With r2SCAN+rVV10, we obtain for the reaction Si-H + H2 → Si-H + H2 of one molecule with one Si-H bond in Si₄₆N₃₂C₂₆H₂₈ model of a-SiCN:H at 21 at% H (at a 1.49 Å scissile bond chosen as representative, where the attacked silicon has 1 H, 1 N and 2 C ligands and the leaving hydrogen binds 1 Si) (remark: the glass is a bond-switching model; this glass's gap and easiest reactions may be those of defects) a zero-point shift in the energy of the molecular precursor state at the bond (free gas and empty glass as reference) of 0.11 eV. Calculations on the reaction Si-OH + HBr → Si-Br + H2O of one molecule with one Si-OH bond in SiO₂ glass with six Si atoms per OH group (represented by Si₃₆O₇₅H₆) (single typical site, bond length 1.61 Å, target Si coordination: 4 O, leaving O coordination: 1 H and 1 Si, angle to the bond at O: 120°) with r2SCAN+rVV10 (remark: the glass is a bond-switching model) yield a zero-point shift in the energy of the molecular precursor state at the bond (free gas and empty glass as reference) of 0.07 eV and a zero-point energy correction to the energy of reaction (from the gas-phase molecule and the empty glass, with the by-product released as free gas) of 0.05 eV.